* In3Co2Mn (P4/mmm): HISS (remark: doubtful: it relaxed to a cell whose proportions differ from the given one's by over 8%) electronic density of states near the Fermi level (within about 0.2 eV) 0.279 states/eV per atom, spin polarization near the Fermi level -0.04 %, largest local spin magnetic moment μ_spin 4.611 μB